Simulation summary

a free-standing (001) film of 3 cation layers cut from polar orthorhombic (Pca21) Hf0.5Zr0.5O2, polar axis c, Hf and Zr in alternate planes, 1×2 cell, with 1 × (O²⁻ added on the positive face and O²⁻ taken off on the negative face) per 53 Å² cell
functional: one-shot HSE06 on r2SCAN+rVV10 orbitals and geometries
remark: not checked against measurements
polymorph energy of the bulk from which the slab was cut, measured from the monoclinic (P21/c) bulk: 66.7 meV per cation

unsupported 10-cation-layer (011) slab cleaved from ferroelectric o-ZrO$_{2}$ (Pca21), bare slab, polar direction along c
functional: r2SCAN on r2SCAN+rVV10 geometries
remark: not checked against measurements
polymorph energy of the bulk from which the slab was cut, measured from the monoclinic (P21/c) bulk: 50.0 meV per cation